stannite CdCu2SiTe4, hydrogen interstitial / r²SCAN+rVV10, against HSE06's band edges / EC − ED: 0.86 eV / acceptor level above the VBM: 0.43 eV / distance of the deepest charge transition level from the closer band edge: 0.43 eV / defect formation energy of interstitial hydrogen in the +1 charge state for EF at the top of the valence band: 1.36 eV
monoclinic Li2Ni23O24 in P2/m / r2SCAN meta-GGA / atomic volume: 8.9 Å^3/atom